Mg2NiRh5B2 [#127] / DFT (r2SCAN) / Ni atomic magnetic moment μ(Ni): 1.01 μ_B
ZnMoF6 [#148] / r2SCAN+U / Mo atomic magnetic moment μ(Mo): 1.13 μ_B
PbFCl-type europium oxide chloride / DFT (r2SCAN) / Eu atomic magnetic moment μ(Eu): 6.00 μ_B / O atomic magnetic moment μ(O): -0.17 μ_B
KBaZnF6 [#149] / DFT (r2SCAN) / Zn atomic magnetic moment μ(Zn): 0.27 μ_B / F atomic magnetic moment μ(F): 0.12 μ_B
Sc6MnAl2 [P-62m] / DFT (r2SCAN) / Mn atomic magnetic moment μ(Mn): 3.68 μ_B / Al atomic magnetic moment μ(Al): 0.05 μ_B
Ni8Pt2Sb [#12] / DFT (r2SCAN) / Pt atomic magnetic moment μ(Pt): 0.29 μ_B
Y6Ga2O [P21/c] / DFT (r2SCAN) / Ga atomic magnetic moment μ(Ga): -0.04 μ_B
Ni2MnFe3(PO4)6 [#146] / r2SCAN+U / Mn atomic magnetic moment μ(Mn): 2.58 μ_B
WCr2Ga [#123] / DFT (r2SCAN) / W atomic magnetic moment μ(W): -0.71 μ_B / Cr atomic magnetic moment μ(Cr): 1.86 μ_B / Ga atomic magnetic moment μ(Ga): -0.08 μ_B
C4H10Cl4NbS2 [#4] / r2SCAN+rVV10 / Nb atomic magnetic moment μ(Nb): 0.56 μ_B
Sr2CmRuO6 [#14] / DFT (r2SCAN) / site-projected magnetic moment of curium: 6.17 μ_B / Ru atomic magnetic moment μ(Ru): -1.54 μ_B
KBr2Cl6 [#15] / r2SCAN+rVV10 / Br atomic magnetic moment μ(Br): 0.12 μ_B
CoRh3 [#221] / DFT (r2SCAN) / Co atomic magnetic moment μ(Co): 2.30 μ_B / Rh atomic magnetic moment μ(Rh): 0.54 μ_B
Ba2Sr5Sb3O2 [I4/mmm] / r2SCAN+rVV10 / Ba atomic magnetic moment μ(Ba): 0.07 μ_B
K2CeCuF8 [P-1] / DFT (r2SCAN) / Cu atomic magnetic moment μ(Cu): 0.73 μ_B
Ba2CaAl [Imm2] / DFT (r2SCAN) / Al atomic magnetic moment μ(Al): -0.05 μ_B
CaSnVF6 [#163] / r2SCAN+U / V atomic magnetic moment μ(V): 2.28 μ_B
Tl2Pb3PaSe6 [#12] / r2SCAN+rVV10 / Pa atomic magnetic moment μ(Pa): 0.98 μ_B
Cs4NaCr3Br12 [#229] / r2SCAN+U+rVV10 / Cr atomic magnetic moment μ(Cr): 3.39 μ_B
BaPtRuO6 [#149] / DFT (r2SCAN) / Pt atomic magnetic moment μ(Pt): -0.07 μ_B / Ru atomic magnetic moment μ(Ru): 1.17 μ_B / O atomic magnetic moment μ(O): 0.08 μ_B
Ti4CrIr3 [#123] / DFT (r2SCAN) / Cr atomic magnetic moment μ(Cr): 1.00 μ_B
Hf3Zr4Ti [#25] / DFT (r2SCAN) / Ti atomic magnetic moment μ(Ti): 0.44 μ_B
TiVMn [Imma] / DFT (r2SCAN) / Ti atomic magnetic moment μ(Ti): -0.64 μ_B / V atomic magnetic moment μ(V): -1.06 μ_B / Mn atomic magnetic moment μ(Mn): 2.42 μ_B
ZrV3S6 [P6322] / DFT (r2SCAN) / Zr atomic magnetic moment μ(Zr): 0.05 μ_B